Compound & Symmetry & Theory & Site-averaged palladium 3d5/2 XPS binding energy calculated with a core hole [eV] & ΔEB of Pd 3d5/2 (max − min over sites) [eV] \\
\hline
LaPd2H2 & P6/mmm & r²SCAN, with a core hole & 336.32 & 0.00 \\